DFT results

Within HISS, Ni3InSnS2 (R-3m) (+1.5% biaxial strain in the (0001) plane, other dimensions held) is found to have a DOS within ~0.2 eV of E_F of 0.280 states/eV per atom, an energy difference ΔE with respect to the unstrained lattice of 3.978 meV per atom and a mean biaxial stress (tension positive) of 2.618 GPa.
Within PBEsol, BaAg2As2 (I4/mmm) (on the lattice of BaMn2As2) is found to have a DOS within ~0.2 eV of E_F of 0.487 states/eV per atom.